1. Pt(CH3)2(CO)2 adsorbed on Si-terminated PtSi(011) (axes b < a < c) precovered with 5.7 I per nm², 1.58 nm² cell: rev-vdW-DF2 (remark: the surface itself rearranges) longest Pt–C bond in the adsorbed species 2.10 Å, length of the C–O bond in the adsorbed state 1.15 Å
2. diamond(100)(2×1) with each dimer atom capped by one H, etch step (*C)2(*CH)CH + H(g) → (*C)(*CH)CH2 + *C• (H• breaking the C-C back bond), 1.01 nm² cell: transition-state theory on ωB97M-V//r2SCAN+rVV10 (remark: r2SCAN+rVV10 missed its lab check on barriers; semilocal DFT tends to lower or remove radicals' barriers) base-10 logarithm of the forward rate per unoccupied site in s⁻¹, from the gas at 1 Torr, 25 °C -27.5, base-10 logarithm of the forward rate per unoccupied site in s⁻¹, from the gas at 1 Torr, 250 °C -13.6, base-10 logarithm of the forward rate per unoccupied site in s⁻¹, from the gas at 1 Torr, 600 °C -6.2
3. the aqueous conversion of [Y(C2O4)2(H2O)4]⁻ (dodecahedral, singlet, ligand bound by 4 carboxyl O) to [Y(C2O4)2(H2O)5]⁻ (capped square antiprismatic, singlet, ligand bound by 4 carboxyl O), balanced by liquid water; ligand, in any protonation state: oxalate: ωB97M-V/SMD//B3LYP-D4 with no outer waters (remark: not checked against measurements) standard-state Gibbs free energy change (25 °C) 19.3 kJ mol⁻¹
4. amorphous multicomponent oxide with In, Ga and Zn cations in a mole ratio of 3:1:1, In atom (bonded to 5 O; 2.93 Å from the defect) at interstitial H (charge -1; as a hydroxyl; nearest metals Zn at 2.6 Å, In at 2.9 Å, In at 2.9 Å, Ga at 3.0 Å and In at 3.1 Å): r²SCAN (remark: such values missed their lab check, which had only other elements; a learned potential made the glass; it may ionize in a larger cell; metals trap two of the electrons, and in HSE06 such forms are almost never as stable as charge +1) QCC C_Q for In-115 -145 MHz, quadrupolar asymmetry parameter ηQ 0.67
5. zinc-blende GaP [F-43m], O on P's site next to Zn on Ga's site, charge 0, atom: O with 3 Ga at 2.01 Å, part of the defect: r²SCAN ground-state partial charge on oxygen from Bader analysis -1.17 e
6. interstitial H near the interface of GeO2 on Ge(110), 7.7 Å into the Ge from interface 1, bonded to 2 Ge at charge +1, bonded to 1 Ge at charge -1: HSE06 (remark: one site in one model; this method missed its lab check) a_iso (73Ge, atom with the most spin, q = 0) -49.5 MHz
7. reaction CH3OH* → CH3* + OH* on Ir(111) precovered with 1.9 hfac per nm², 1.61 nm² cell, hfac: hexafluoroacetylacetonate: RPBE//rev-vdW-DF2 (remark: the layer rearranges into a higher form than its reference, and a lower one may exist) reverse activation energy relative to the separately adsorbed products 1.87 eV
8. Ga dangling bond with three N back-bonds plus an added O atom near the interface between Si3N4 and the polar faces of Al0.25Ga0.75N, 0.6 Å into the Al0.25Ga0.75N from interface 1, the metal face, (0001), of Al0.25Ga0.75N against Si3N4: HISS (remark: one site in one model; the site was built around H, so may be tight; a lower structure may be missing; the passivant also bonds to other atoms; not checked against measurements) passivation reaction energy Er (products minus reactants) using O2 molecules as the reference, with the Fermi level halfway between the Al0.25Ga0.75N band edges -3.09 eV, passivation reaction energy (negative if exothermic) from H2O, releasing H2 (Fermi level at mid-gap of Al0.25Ga0.75N) -0.33 eV
9. amorphous multicomponent oxide with In, Ga and Zn cations in a mole ratio of 10:1:1, O atom (bonded to 4 In; 3.98 Å from the defect) at interstitial H (charge -1; as H on metal; nearest metals Zn at 1.8 Å, In at 1.9 Å, In at 2.9 Å, In at 3.3 Å and In at 3.4 Å): LAK on r2SCAN geometries (remark: such values missed their lab check; a learned potential made the glass; the structure isn't a minimum in HSE06; usually not the lowest form at this charge; the sign means little, as η is near 1) C_Q(¹⁷O) -1.54 MHz
10. a-La2Si2O7, one Ne atom, at one cell's bottleneck, in a ring of 4 La and 4 O atoms, centred 1.61 Å from the nearest atom of the undisturbed glass, closest contact Ne to O 2.23 Å: r2SCAN+rVV10 (remark: a learned potential made the glass; bonds of the glass change) diffusion jump length λ 5.0 Å, maximum host-atom displacement between the endpoints of the migration step 0.3 Å, energy barrier for that single jump from its higher-energy side at coarser settings 0.98 eV, hopping barrier for that one jump from its deeper minimum, using coarser settings 1.06 eV
11. the reaction SiH2Cl2* → SiH2Cl* + Cl* on Si-terminated IrSi(011) (axes b < a < c) precovered with 2.5 CH2CHCH2 per nm², 1.57 nm² cell: rev-vdW-DF2 (remark: this method missed its lab check on clean surfaces' barriers; DFT didn't follow the whole path; the clean surface's value is doubtful) TS energy shift, covered minus clean surface, gas-referenced 0.48 eV
12. cleavage of cyclo[CH(CH3)CH2CH2CH2CH2]* to cyclo[C(CH3)CH2CH2CH2CH2]* + H* on HfSi(210), Si termination, with axis lengths b < c < a: rev-vdW-DF2 (remark: not checked against measurements) reaction energy at infinite separation of the adsorbed species 0.52 eV
13. cleavage of the Mo–O bond by aqueous OH⁻ in the MoO2(OH)-OMoO2OH cluster model of MoO3, 2 further explicit waters, etchant at 1 mol/L, hydrolysis: r2SCAN-D4/SMD//B3LYP-D4 (remark: this method missed its lab check; the change with temperature is unreliable; the metal has fewer neighbors than in many solids, so may react far more easily than its film; the metal may hold too few waters; ωB97M-V's barriers on metals are below measured ones; forms with a further bridge, which can be much lower, were left out) log10(k_Eyring/s⁻¹) per bond at 80 °C with 1 mol/L etchant 7.8
14. reaction N2H4* → 2 NH2* on Ru(0001) precovered with 1.3 chd per nm², 1.59 nm² cell, chd: 1,3-cyclohexadiene: optB88-vdW//rev-vdW-DF2 (remark: the same calculation in rev-vdW-DF2 missed its lab check on clean surfaces' barriers; the search may have missed a lower arrangement of the layer; the clean surface's cell may differ in width) TS energy shift, covered minus clean surface, gas-referenced 0.30 eV
15. α-cristobalite SiO2(101) with 4.9 single silanols per nm², reaction Zn-O-H* + AlMe3 → Zn-O-AlMe2* + CH4 (next cycle's ligand exchange; following O-H* + ZnMe2 → O-ZnMe* + CH4 and then O-ZnMe* + H2O → O-Zn(OH)* + CH4; the grafted Zn is bonded to one O and one OH of the surface), 1.63 nm² cell: transition-state theory on HSE06-D3(BJ)//r2SCAN+rVV10 with a CCSD(T) cluster correction (remark: r2SCAN+rVV10 missed its lab check on barriers) log10(kf/s⁻¹) at 100 °C starting from the adsorbed pre-reaction complex -3.1, log10(kf/s⁻¹) at 200 °C starting from the adsorbed pre-reaction complex 0.5, log10(kf/s⁻¹) at 300 °C starting from the adsorbed pre-reaction complex 2.8, log10(kf/s⁻¹) at 400 °C starting from the adsorbed pre-reaction complex 4.5
16. SiHCl3* → SiCl3* + H* on Si-terminated C54-TiSi2(111) with preadsorbed CH3 at 8.8 nm⁻², 1.36 nm² cell: RPBE//rev-vdW-DF2 (remark: the barrier may be too high, as the path starts above the reactants' lowest state; the surface itself rearranges; the layer rearranges into a higher form than its reference, and a lower one may exist; may include a further rebuilding of the surface; a lower path, on which other bonds change too, may exist; the barrier may be too low, as DFT didn't follow the whole path) apparent activation energy relative to the gas-phase reactant 2.21 eV